Simulation summary

Task: estimate the r2SCAN result for EuIn [P4/mmm].
Answer: product of resistivity and electron mean free path along the least favourable axis 14.7 ×10⁻¹⁶ Ω m²

Task: estimate the r2SCAN result for MgIr₄Al₃ [P4/mmm].
Answer: product of resistivity and electron mean free path along the least favourable axis 17.1 ×10⁻¹⁶ Ω m²

Q: What does r2SCAN give for Au₂AgAl [Imm2]?
A: The product of resistivity and electron mean free path along the least favourable axis is 17.1 ×10⁻¹⁶ Ω m².

Task: estimate the r2SCAN result for Y2GaSi [P21/m].
Answer: product of resistivity and electron mean free path along the least favourable axis 173 ×10⁻¹⁶ Ω m²

Q: What does r2SCAN give for ScNiZn [Cmcm]?
A: The product of resistivity and electron mean free path along the least favourable axis is 13.1 ×10⁻¹⁶ Ω m².

Q: What does r2SCAN+rVV10 give for La₄Sb₂O [I4/mmm]?
A: The product of resistivity and electron mean free path along the least favourable axis is 30.0 ×10⁻¹⁶ Ω m².

Task: estimate the r2SCAN result for Sc2Mg2Ru [I4/mmm].
Answer: product of resistivity and electron mean free path along the least favourable axis 19.0 ×10⁻¹⁶ Ω m²

Task: estimate the r2SCAN result for Sc2MgRh4Ga [P4/mmm].
Answer: product of resistivity and electron mean free path along the least favourable axis 16.0 ×10⁻¹⁶ Ω m²

Task: estimate the r2SCAN result for SrCa₅Mg₆ [Cmmm].
Answer: product of resistivity and electron mean free path along the least favourable axis 14.8 ×10⁻¹⁶ Ω m²

Task: estimate the r2SCAN result for Mg6Pt2Au [P-3m1].
Answer: product of resistivity and electron mean free path along the least favourable axis 19.3 ×10⁻¹⁶ Ω m²

Task: estimate the r2SCAN result for BaPt₄Zn₉ [I4/mcm].
Answer: product of resistivity and electron mean free path along the least favourable axis 17.1 ×10⁻¹⁶ Ω m²

Q: What does r2SCAN give for ZrTa₂Ga [Cmcm]?
A: The product of resistivity and electron mean free path along the least favourable axis is 27.1 ×10⁻¹⁶ Ω m².

Task: estimate the r2SCAN result for Zr₂Se [C2/m].
Answer: product of resistivity and electron mean free path along the least favourable axis 44.9 ×10⁻¹⁶ Ω m²

Task: estimate the r2SCAN result for TaNb₅Sb₂ [P4̄m2].
Answer: product of resistivity and electron mean free path along the least favourable axis 33.6 ×10⁻¹⁶ Ω m²

Q: What does r2SCAN give for Ba₃In₂Al₃ [P6₃/mmc]?
A: The product of resistivity and electron mean free path along the least favourable axis is 42.9 ×10⁻¹⁶ Ω m².

Q: What does r2SCAN give for Rh3Pb2Se2 [R-3m]?
A: The product of resistivity and electron mean free path along the least favourable axis is 33.4 ×10⁻¹⁶ Ω m².

Task: estimate the r2SCAN result for Ca₂Cu₄SnSb₃ [P4̄m2].
Answer: product of resistivity and electron mean free path along the least favourable axis 73.5 ×10⁻¹⁶ Ω m²

Task: estimate the r2SCAN+rVV10 result for In₅Bi₂ [C2/m].
Answer: product of resistivity and electron mean free path along the least favourable axis 18.4 ×10⁻¹⁶ Ω m²

Q: What does r2SCAN give for SrAg₇Al₅ [Imm2]?
A: The product of resistivity and electron mean free path along the least favourable axis is 26.3 ×10⁻¹⁶ Ω m².

Task: estimate the r2SCAN result for Zr₆ZnAs₂ [P6̄2m].
Answer: product of resistivity and electron mean free path along the least favourable axis 45.2 ×10⁻¹⁶ Ω m²

Task: estimate the r2SCAN result for LaPtCuAl2 [P4/nmm].
Answer: product of resistivity and electron mean free path along the least favourable axis 25.7 ×10⁻¹⁶ Ω m²

Q: What does r2SCAN give for CuCo3S8 [R-3]?
A: The product of resistivity and electron mean free path along the least favourable axis is 41.3 ×10⁻¹⁶ Ω m² and the current spin polarization is 99 %.

Q: What does r2SCAN give for Pd₆Au₅In [Immm]?
A: The product of resistivity and electron mean free path along the least favourable axis is 14.8 ×10⁻¹⁶ Ω m².

Q: What does r2SCAN give for Ti₂C [Pnma]?
A: The product of resistivity and electron mean free path along the least favourable axis is 23.0 ×10⁻¹⁶ Ω m².

Task: estimate the r2SCAN result for VNiRh₆ [I4/mmm].
Answer: product of resistivity and electron mean free path along the least favourable axis 12.9 ×10⁻¹⁶ Ω m²

Q: What does r2SCAN give for Ca₂Ni₃RuSi₄ [P4̄m2]?
A: The product of resistivity and electron mean free path along the least favourable axis is 24.1 ×10⁻¹⁶ Ω m².

Task: estimate the r2SCAN result for HfTiMoRh [P4mm].
Answer: product of resistivity and electron mean free path along the least favourable axis 14.1 ×10⁻¹⁶ Ω m²

Task: estimate the r2SCAN result for NbCoGe [Pnma].
Answer: product of resistivity and electron mean free path along the least favourable axis 56.7 ×10⁻¹⁶ Ω m²

Q: What does r2SCAN give for SrRuIr2Ga4 [R-3m]?
A: The product of resistivity and electron mean free path along the least favourable axis is 74.0 ×10⁻¹⁶ Ω m².

Q: What does r2SCAN give for Y₂TiIr₄P₃ [P4̄m2]?
A: The product of resistivity and electron mean free path along the least favourable axis is 27.0 ×10⁻¹⁶ Ω m².

Task: estimate the r2SCAN result for La₂CuPN [P2₁/m].
Answer: product of resistivity and electron mean free path along the least favourable axis 58.2 ×10⁻¹⁶ Ω m²

Q: What does r2SCAN+rVV10 give for ZnSb [Imm2]?
A: The product of resistivity and electron mean free path along the least favourable axis is 89.2 ×10⁻¹⁶ Ω m².